DFT results

r²SCAN gives GdFeH6 (space group R-3m) a density of 5.88 g/cc, a signed distance to the hull of all other phases (positive above) of 78 meV/atom and a cohesive energy (E_coh) of 3.10 eV per atom. GGA-PBE predicts that the titanium tungsten gallium hydride Ti3W2Ga3H (space group P6_3/mcm, hexagonal) has a density of 9.19 g/cc, a signed distance to the hull of all other phases (positive above) of 74 meV/atom, a cohesive energy (E_coh) of 5.04 eV per atom and a Fermi-level density of states of 0.84 per eV per atom. r²SCAN predicts that the rubidium aluminum bromide RbAlBr3 (space group P2_1/c, monoclinic) has a density of 3.12 g/cc, a signed distance to the hull of all other phases (positive above) of 27 meV/atom and a cohesive energy (E_coh) of 3.19 eV per atom. r²SCAN gives intermetallic Mg4AgAu2Bi (space group P4/mmm, tetragonal) a density of 8.42 g/cc, a signed distance to the hull of all other phases (positive above) of 59 meV/atom, a cohesive energy (E_coh) of 2.74 eV per atom and a Fermi-level density of states of 0.28 per eV per atom.